Computed values

When PbGeTe2 (R3m) is calculated with derived from perturbation theory for the dielectric response (r2SCAN), the largest principal refractive index is 5.58 and the mean Born effective charge Z* of germanium is 5.99 e.
We ran derived from perturbation theory for the dielectric response (r2SCAN) on CaGeTe2 (R-3m) and found that its largest principal refractive index is 3.62 and its mean Born effective charge Z* of germanium is 4.26 e.
When V7SbO20 (P1) is calculated with derived from perturbation theory for the dielectric response (r2SCAN), the largest principal refractive index is 2.92 and the largest principal component of the Born dynamical charge on vanadium is 7.95 e.